Crystal, System, Theory, Remark, Result
one nitrogen atom replacing a host atom in the outermost atomic plane of the stepped (321) face of molybdenum, off-site relaxation of N, rev-vdW-DF2, "this method missed its lab check on pure metals; metastable, as the impurity lies lower away from the site", "substitution energy E_sub with NH3 gas minus 3/2 H2 as the N reservoir and solid Mo as the Mo reservoir -0.46 eV; E_seg (vs. equivalent site 4.0 Å deep, negative when this site is preferred) -2.67 eV"
Sb_Al defect in the topmost plane of the Al-terminated (110) surface of Al3Ti, -, r²SCAN+rVV10 on rescaled rev-vdW-DF2 geometries, the same calculation in rev-vdW-DF2 missed its lab check on pure metals, "substitution energy E_sub with SbH3 gas minus 3/2 H2 as the Sb reservoir and solid Al as the Al reservoir -2.19 eV; E_seg (vs. equivalent site 5.4 Å deep, negative when this site is preferred) -1.13 eV"
single S-for-Si substitution in the top atomic layer of the Si-terminated (112) facet of tetragonal-phase WSi2, off-site relaxation of S, RPBE on rescaled rev-vdW-DF2 geometries, the same calculation in rev-vdW-DF2 missed its lab check on pure metals, "incorporation energy of S in place of Si (vs. gaseous H2S less H2 for S, crystalline Si for the removed atom) -0.27 eV; E_seg (vs. equivalent site 4.4 Å deep, negative when this site is preferred) -1.86 eV"
O in place of one Cu atom 3.5 Å below the Al-terminated θ-CuAl2(001) surface, O relaxes off the site, rev-vdW-DF2, "this method missed its lab check on pure metals; metastable, as the impurity lies lower away from the site", "incorporation energy of O in place of Cu (vs. gaseous H2O less H2 for O, crystalline Cu for the removed atom) 0.12 eV"
I substituting for one Ir atom at a depth of 2.2 Å in Ir(111), -, RPBE on rescaled rev-vdW-DF2 geometries, the same calculation in rev-vdW-DF2 missed its lab check on pure metals, "incorporation energy of I in place of Ir (I supplied by gaseous HI minus ½ H2, displaced atom going to crystalline Ir) 4.42 eV; E_seg (vs. equivalent site 4.4 Å deep, negative when this site is preferred) -0.50 eV"
one S atom filling a single Si vacancy 0.6 Å beneath the Co/Si-terminated (100) facet of CoSi, off-site relaxation of S, rev-vdW-DF2, this method missed its lab check on pure metals; the clean slab may be magnetic, "incorporation energy of S in place of Si (vs. gaseous H2S less H2 for S, crystalline Si for the removed atom) 0.35 eV"
Al_Ni defect at a site 4.0 Å under the (111) surface of ferromagnetically ordered Ni, -, RPBE on rescaled rev-vdW-DF2 geometries, the same calculation in rev-vdW-DF2 missed its lab check on pure metals, "energy to replace one nickel atom with aluminum, using solid aluminum and ferromagnetic solid nickel as reservoirs -1.46 eV"
Si-terminated NiSi2(111) surface with one Si atom at 1.4 Å depth replaced by N, off-site relaxation of N, RPBE on rescaled rev-vdW-DF2 geometries, "the same calculation in rev-vdW-DF2 missed its lab check on pure metals; metastable, as a structure with a displaced host atom lies lower", "substitution energy E_sub with NH3 gas minus 3/2 H2 as the N reservoir and solid Si as the Si reservoir 3.37 eV; E_seg (vs. equivalent site 4.6 Å deep, negative when this site is preferred) 0.08 eV"
Mo on Nb's site in amorphous NbN, mean over sites, PBEsol on r²SCAN geometries, not checked against measurements; a learned potential made the glass, "ΔE_sub, reference: bulk Mo, bulk Nb 1.33 eV"
"one O atom in Rh(100) (substitutional site, top surface layer)", off-site relaxation of O, RPBE on rescaled rev-vdW-DF2 geometries, the same calculation in rev-vdW-DF2 missed its lab check on pure metals, "incorporation energy of O in place of Rh (vs. gaseous H2O less H2 for O, crystalline Rh for the removed atom) 1.02 eV; E_seg (vs. equivalent site 3.7 Å deep, negative when this site is preferred) -2.95 eV"
F in place of one Co atom in the top plane of the ferromagnetic Co(0001) surface, off-site relaxation of F, BEEF-vdW on rescaled rev-vdW-DF2 geometries, the same calculation in rev-vdW-DF2 missed its lab check on pure metals, "substitution energy with F referenced to HF(g) − ½ H2(g) and Co to ferromagnetic bulk Co 0.36 eV; E_seg (vs. equivalent site 4.0 Å deep, negative when this site is preferred) -2.80 eV"
one Ge atom filling a single Si vacancy 3.3 Å beneath the Ni/Si-terminated (010) facet of NiSi, lattice parameters b < a < c, RPBE on rescaled rev-vdW-DF2 geometries, the same calculation in rev-vdW-DF2 missed its lab check on pure metals, "substitutional formation energy E_form (Ge supplied by solid germanium, Si removed to solid silicon) 0.50 eV; E_seg (vs. equivalent site 5.0 Å deep, negative when this site is preferred) -0.02 eV"
Ge in place of one W atom in the top plane of the W(110) surface, -, BEEF-vdW on rescaled rev-vdW-DF2 geometries, the same calculation in rev-vdW-DF2 missed its lab check on pure metals, "substitutional formation energy E_form (Ge supplied by solid germanium, W removed to solid tungsten) -1.10 eV; E_seg (vs. equivalent site 4.4 Å deep, negative when this site is preferred) -2.32 eV"
"Al_Pt in PtSi(011) (Si-terminated, site depth 4.0 Å)", lattice parameters b < a < c, BEEF-vdW on rescaled rev-vdW-DF2 geometries, the same calculation in rev-vdW-DF2 missed its lab check on pure metals, "substitutional formation energy E_form (Al supplied by solid aluminum, Pt removed to solid platinum) 1.76 eV"
γ-TiAl(110) slab with one Ag-for-Al substitution 5.5 Å from its Al-terminated surface, 4-atom cell indexing, RPBE on rescaled rev-vdW-DF2 geometries, the same calculation in rev-vdW-DF2 missed its lab check on pure metals, "substitutional formation energy E_form (Ag supplied by solid silver, Al removed to solid aluminum) 0.96 eV"
"Zn_Mo in Mo3Si(110) (Si-terminated, site depth 0.6 Å)", -, r²SCAN+rVV10 on rescaled rev-vdW-DF2 geometries, the same calculation in rev-vdW-DF2 missed its lab check on pure metals, "substitutional formation energy E_form (Zn supplied by solid zinc, Mo removed to solid molybdenum) 0.76 eV; E_seg (vs. equivalent site 4.1 Å deep, negative when this site is preferred) -0.96 eV"
O in place of one Mo atom 1.1 Å below the Si-terminated tetragonal MoSi2(112) surface, O relaxes off the site, rev-vdW-DF2, "this method missed its lab check on pure metals; metastable, as the impurity lies over 1 eV lower away from the site", "incorporation energy of O in place of Mo (vs. gaseous H2O less H2 for O, crystalline Mo for the removed atom) 2.61 eV; E_seg (vs. equivalent site 5.0 Å deep, negative when this site is preferred) -1.03 eV"
P in place of one N atom 4.8 Å below the N-terminated ε-TaN(10-11) surface, -, BEEF-vdW on rescaled rev-vdW-DF2 geometries, the same calculation in rev-vdW-DF2 missed its lab check on pure metals, "substitution energy (P taken from gaseous PH3 minus 3/2 H2, N returned to gaseous NH3 minus 3/2 H2) 2.87 eV"
one Ni atom filling a single Co vacancy 2.1 Å beneath the Al/Co-terminated (110) facet of CoAl, -, RPBE on rescaled rev-vdW-DF2 geometries, the same calculation in rev-vdW-DF2 missed its lab check on pure metals, "substitution energy (Ni taken from ferromagnetic solid Ni, Co returned to ferromagnetic solid Co) -0.23 eV; E_seg (vs. equivalent site 4.1 Å deep, negative when this site is preferred) -0.18 eV"
substitutional Ta at the Si site 4.2 Å below the Ru/Si-terminated CsCl-type RuSi(110) surface, -, r²SCAN+rVV10 on rescaled rev-vdW-DF2 geometries, the same calculation in rev-vdW-DF2 missed its lab check on pure metals, "substitutional formation energy E_form (Ta supplied by solid tantalum, Si removed to solid silicon) 0.43 eV"
Mg in place of one Cu atom 4.1 Å below the Cu(111) surface, -, rev-vdW-DF2, this method missed its lab check on pure metals, "substitutional formation energy E_form (Mg supplied by solid magnesium, Cu removed to solid copper) -0.09 eV"
"Ge_Ir in IrSi(011) (Si-terminated, site depth 0.6 Å)", "lattice parameters b < a < c, Ge moves off the lattice site on relaxation", RPBE on rescaled rev-vdW-DF2 geometries, "the same calculation in rev-vdW-DF2 missed its lab check on pure metals; metastable, as the impurity lies lower away from the site", "substitutional formation energy E_form (Ge supplied by solid germanium, Ir removed to solid iridium) 0.75 eV"
Mo_Nb in Nb(110) (site depth 4.6 Å), -, rev-vdW-DF2, this method missed its lab check on pure metals, "substitutional formation energy E_form (Mo supplied by solid molybdenum, Nb removed to solid niobium) -0.27 eV"
Zn in place of one Ir atom 4.4 Å below the Al/Ir-terminated IrAl(110) surface, -, rev-vdW-DF2, this method missed its lab check on pure metals, "substitutional formation energy E_form (Zn supplied by solid zinc, Ir removed to solid iridium) 1.98 eV"